| crystal | system | method | remark | result |
|---|---|---|---|---|
| (0001)-oriented Ru with a (2×2) superstructure of hcp-bound O (one O per four surface Ru atoms) | reaction Ru(EtCp)2 → C14H17Ru* + H* (by C-H scission, on the surface's metal atoms; Ru(EtCp)2 = bis(ethylcyclopentadienyl)ruthenium) at a full inhibitor layer of (dimethylamino)trimethylsilane (bound by SiMe3(NMe2) → SiC3H9* + C2H6N*; 1.1 per nm²), less one molecule per cell,, surface cell area 1.76 nm², p = 10 Pa | transition-state theory on optB88-vdW//r2SCAN+rVV10 | not checked against measurements; assumes that the H is carried off; with estimated vibrations | log10 of the net rate per site in s⁻¹, ignoring competing reactions (150 °C) 4.2; log10 of the net rate per site in s⁻¹, ignoring competing reactions (250 °C) 4.1; log10 of the net rate per site in s⁻¹, ignoring competing reactions (350 °C) 4.1 |
| amorphous HfO₂ with 6.7 OH per 100 Å² of surface | reaction Hf(NEtMe)4 → HfC12H32N4(H)* (in which the surface's O-H bond parts, with what it took from the surface in brackets; Hf(NEtMe)4 = tetrakis(ethylmethylamido)hafnium), in-plane cell area 1.19 nm² | r2SCAN+rVV10 | one patch of a glass that a learned potential made | N-H distance at the transition state (a bond that the reaction forms) 1.40 Å; O-H distance at the transition state (a bond that the reaction breaks) 1.14 Å; lower bound on the transition state's imaginary frequency 465 cm-1 |
| amorphous SiO₂ with 4.1 OH per 100 Å² of surface | reaction O-H* + Al(iBu)3 → O-Al(iBu)2* + isobutane (Al(iBu)3 = triisobutylaluminium) at a full inhibitor layer of (dimethylamino)trimethylsilane (bound by SiMe3(NMe2) + H* → SiC3H9* + C2H7N; 2.8 per nm²), in-plane cell area 1.45 nm² | r2SCAN+rVV10 | one patch of a glass that a learned potential made; the slab has a lower form | Bader charge of the reacting O atom at the transition state -1.57 e; Bader charge of the reacting H atom at the transition state 0.51 e; Bader charge of the reacting Al atom at the transition state 2.41 e; Bader charge of the reacting C atom at the transition state -0.65 e |
| clean (100) surface of TiN | bis(N,N'-diisopropylacetamidinato)manganese adsorbed, in-plane cell area 1.78 nm² | rev-vdW-DF2//r2SCAN+rVV10 | not checked against measurements | molecular adsorption energy (negative if bound) -2.12 eV |
| amorphous Si₃N₄ bearing 4.3 fluorine atoms and 4.3 NH groups per square nanometer | reaction Mo(PhEt)2 → Mo(PhEt)* + PhEt (Mo(PhEt)2 = bis(ethylbenzene)molybdenum), surface cell area 1.16 nm², p = 10 Pa | transition-state theory on HSE06-D3(BJ)//r2SCAN+rVV10 | r2SCAN+rVV10 missed its lab check on sticking probabilities; a lower path may exist; a structure isn't fully relaxed; an upper limit; crowded by its periodic images; from a constrained structure, not a true saddle; its edge-sharing tetrahedra may be unusually reactive; one patch of a glass that a learned potential made; the slab has a lower form; with estimated vibrations | log10 of the net rate per site in s⁻¹, ignoring competing reactions (150 °C) -15.6; log10 of the net rate per site in s⁻¹, ignoring competing reactions (250 °C) -13.2; log10 of the net rate per site in s⁻¹, ignoring competing reactions (350 °C) -11.5; log10 of the net rate per site in s⁻¹, ignoring competing reactions (450 °C) -10.3 |
| bare W(110) | tetrakis(dimethylamido)hafnium adsorbed on a full inhibitor layer of FC6H4NH2 (bound by FC6H4NH2 → C6H5NF* + ½ H2; 2.7 per nm²), less one molecule per cell,, 1.48 nm² cell | r2SCAN+rVV10 | not checked against measurements | molecular adsorption energy (negative if bound) -1.17 eV |
| bare Cu(111) | reaction [CHO2]* + Ru(tmm)(CO)3 → [CHO2]Ru(tmm)(CO)2* + CO (Ru(tmm)(CO)3 = tricarbonyl(trimethylenemethane)ruthenium) at a full inhibitor layer of HCOOH (bound by HCOOH → CHO2* + ½ H2; 6.7 per nm²), 1.48 nm² cell | optB88-vdW//r2SCAN+rVV10 | not checked against measurements | reaction energy (from the separated reactants to the adsorbed products) 0.45 eV; reaction energy (from the separated reactants to the separated products) 0.70 eV |